Calculated properties

- chromium gallium telluride CrGa$_{2}$Te$_{4}$ in P-3m1: rVV10 formation energy -0.21 eV per atom
- scandium silver sulfide ScAgS$_{2}$ in P3m1: r²SCAN formation energy -1.45 eV per atom